Computed values

tetragonal Mo₂Ag₂CoAl₃ (P4mm, No. 99) by PET-OMat-S (machine-learned potential) → isotropic shear modulus μ (Hill approximation) 55.07 GPa, VRH Young's modulus 145.6 GPa, C11 183.6 GPa, C12 146.1 GPa, C13 95.42 GPa, C33 189.9 GPa
rhombohedral CsPtF₆ (R-3m, No. 166), -1% uniaxial strain along [1-100] by PET-MAD-S 1.6 (machine-learned potential) → volume per atom 18.3 Å³ per atom
triclinic MnGe₂F₆ (P-1, No. 2) by r²SCAN+rVV10 → computed E_gap 3.24 eV
tetragonal Gd₂CuO₄ (gadolinium cuprate) (I4/mmm, No. 139), -2.4% uniaxial strain along [100] by DFT-HSE06 → largest single-site spin moment (m_max) 6.841 μB
tetragonal MgTaPt₆ (P4/mmm, No. 123) by DFT-PBEsol → heat of formation -0.73 eV atom⁻¹
CoGaGe (Pnma), -2.25% biaxial strain in the (001) plane by DFT-r2SCAN → length of lattice vector a 7.594 Å, lattice parameter b 3.889 Å, cell parameter along the c axis 5.693 Å, density ρ 7.952 g/cc, average nearest-neighbor distance 2.354 Å, shortest Co nearest-neighbour distance 2.341 Å
orthorhombic In₅As₃S₃ (Pmm2, No. 25), +2.4% biaxial strain in the (010) plane by DFT-PBEsol → computed E_gap 0.23 eV
trigonal Cd₅ZnS₃Se₃ (P3m1, No. 156) by DFT-r2SCAN → volume per atom 26.1 Å³ per atom
orthorhombic SrMg₂Zn₆ (Immm, No. 71) by MACE-MPA-0 (machine-learned potential) → lowest optical phonon frequency at Γ (imaginary shown as negative) -32.16 cm^-1
hexagonal close-packed lutetium, +1.5% uniaxial strain along [11-20] by vdW-DF2 → lowest optical phonon frequency at Γ (imaginary shown as negative) 68.25 cm^-1
orthorhombic OsNi₄ (Immm, No. 71) by DFT-r2SCAN → density ρ 12.57 g/cc, average nearest-neighbor distance 2.458 Å, length of lattice vector a 2.535 Å, lattice parameter b 3.572 Å, cell parameter along the c axis 12.40 Å, ⟨dNN⟩ (Os site, 12-fold coordination) 2.523 Å
trigonal SbSeBr (antimony selenobromide) (P3m1, No. 156), P3m1 order with 25% unlike pairs by rev-vdW-DF2 → heat of formation -0.40 eV atom⁻¹